| formula | theory | remark | result |
|---|---|---|---|
| Bi2GeTe4 (0001) [R-3m] covered by NbN (100) [Fm-3m] | r2SCAN+rVV10 | this method failed a lab check: work of separation | work of separation W_sep 0.628 J/m2 |
| BiAlO3 (11-20) [R3c] covered by Al (110) [Fm-3m] | r2SCAN+rVV10 | - | shortest interfacial contact distance 1.75 Å |
| InAlAs2 (001) contacted by Sb | r2SCAN with HSE06 band edges | this method failed a lab check: a barrier's change between two contacts on one III–V crystal; this method failed a lab check: a barrier's change between two nitrides or other such compounds on Si or Ge | Ec − EF at the interface 0.378 eV; EF − Ev at the interface 0.982 eV |
| Nb2O5 (001) [C2/c] covered by Ni3P (101) [I-4] | r2SCAN+rVV10 | this method failed a lab check: work of separation | work of separation W_sep 1.00 J/m2 |